Tb2ReC2 (Pnma)
functional: DFT-r2SCAN
free-carrier plasma frequency: 2.44 eV
r.m.s. Fermi speed: 3.08 ×10⁵ m/s
interconnect figure of merit ρλ: 28.7 ×10⁻¹⁶ Ω m²
minimum plasma frequency: 2.16 eV
largest principal value of ω_p: 2.75 eV
ρλ along the most favorable axis: 22.3 ×10⁻¹⁶ Ω m²

Sr3Pt8In (No. 160)
functional: DFT-r2SCAN
average interband contribution to Im(ε) in the 800–2500 nm range: 35

CaMn5P3 (No. 63)
functional: DFT-r2SCAN
average Bader charge of Ca: 1.44 e
average Bader charge of Mn: 0.55 e
average Bader charge of P: -1.40 e

Sr4AuIn (C2/c)
functional: DFT-r2SCAN
D(E_F): 0.85 per eV per atom

Rh3SiB (No. 11)
functional: DFT-r2SCAN
real part of the dielectric function at 633 nm: 1.7
imaginary relative permittivity (2nk) at 633 nm: 17

LaMn2GeN (No. 63)
functional: DFT-r2SCAN
average Bader charge of La: 1.70 e
average Bader charge of Mn: 0.66 e
average Bader charge of Ge: -1.34 e
average Bader charge of N: -1.68 e

FeRh4Zn2In (No. 123)
functional: DFT-r2SCAN
reflectance at 450 nm: 58 %
reflectance at 550 nm: 57 %
reflectance at 633 nm: 56 %
reflectance at 650 nm: 56 %

Hf2Zr3P2Te4 (R-3m)
functional: r²SCAN+rVV10
imaginary part of the interband dielectric function at 0.5 eV: 35
imaginary part of the interband dielectric function at 0.75 eV: 37
imaginary part of the interband dielectric function at 1 eV: 30
imaginary part of the interband dielectric function at 1.25 eV: 24
imaginary part of the interband dielectric function at 1.5 eV: 24
imaginary part of the interband dielectric function at 2 eV: 14